Task: estimate the DFT-PBE result for MnFeAs2O6 [Cm, No. 8] (biaxially strained by +1% in the (001) plane).
Answer: longest As–neighbour distance in the first coordination sphere 1.873 Å and ε⊥ (normal to the (001) plane) -1.863 %